formula & symmetry & system & theory & remark & result \\
\hline
(031)-oriented (NO)F·4HF surface & Cc & - & r2SCAN+rVV10 & - & surface energy per unit area 0.22 J/m² \\
YMo(BO3)2 & R-3 & - & DFT (r2SCAN) & - & maximum on-site magnetic moment 1.77 μ_B; magnetization 0.00 T; energy of the lowest non-ferromagnetic order relative to the ferromagnetic state -4 meV per magnetic atom \\
CuSiAsS & R3m & - & r2SCANh & - & calculated E$_{g}$ (direct) 1.24 eV; calculated SOC-corrected band gap 0.95 eV; calculated density 4.34 g/cc; E$_{compound}$ − E$_{competing}$ phases -29 meV atom⁻¹ \\
Zn$_{2}$PtO$_{4}$ & P4$_{1}$22 & - & DFT (r2SCAN) & - & G-modulus 59 GPa; Young's modulus 160 GPa \\
(110)-oriented Y$_{2}$HfO$_{5}$ surface & Cmcm & - & DFT (r2SCAN) & - & ionization potential (IP) 5.84 eV \\
Bi$_{2}$GeSe$_{4}$ & Cm & - & hybrid DFT (HSE06) & - & calculated bandgap 0.94 eV \\
Ir$_{2}$Sb$_{5}$As & C2/m & - & DFT (r2SCAN) & - & cell volume per atom 24.4 Å³ per atom \\
HfAs2Se2 & R-3m & - & r2SCAN+rVV10 & - & ΔE$_{f}$ -0.91 eV/atom \\
Y$_{2}$Sn$_{3}$Te$_{6}$ & C2/m & - & r2SCAN+rVV10 & without LO-TO splitting & highest phonon wavenumber at q = 0 (without LO–TO splitting) 159 1/cm \\
Mg$_{5}$Al$_{6}$O$_{14}$ & P2/m & - & DFT (r2SCAN) & - & ΔE$_{f}$ -3.12 eV/atom \\
rhodium(III) oxide(II) & - & - & DFT (r2SCAN) & - & magnetic moment 0.00 μ_B/atom \\
Ge3SiO8 & C2/m & temperature: 300 & DFT (r2SCAN) & - & largest principal value of the r2SCAN BTE lattice thermal conductivity tensor at room temperature 44.21 W m⁻¹ K⁻¹; lattice contribution to the thermal conductivity at room temperature (directional average, single isotope per element, r2SCAN + BTE) 37.63 W m⁻¹ K⁻¹; four-phonon scattering fraction for heat-carrying modes at room temperature from the Boltzmann transport equation with r2SCAN 2.1 %; phonon mean-free-path at a normalised accumulated thermal conductivity of 0.5 at room temperature (Peierls–Boltzmann equation, r²SCAN) 79.2 nm; a-axis lattice thermal conductivity at room temperature (r2SCAN, phonon BTE) 32.66 W m⁻¹ K⁻¹; lattice thermal conductivity along the b axis at room temperature (BTE, r2SCAN) 44.21 W m⁻¹ K⁻¹ \\